tetragonal pentamolybdenum trisilicide (I4/mcm), single-crystalline, (111) top surface, in-plane current with I ⟂ [10-1], specularity parameter p = 0 at all surfaces by r2SCAN + a Boltzmann size-effect model (remark: not checked against measurements; its bulk resistivity comes from a calculation that missed its lab check) → thin-film resistivity at 295 K (5 nm thick) 55.3 μΩ cm, thin-film resistivity at 295 K (10 nm thick) 47.7 μΩ cm, thin-film resistivity at 295 K (20 nm thick) 44.0 μΩ cm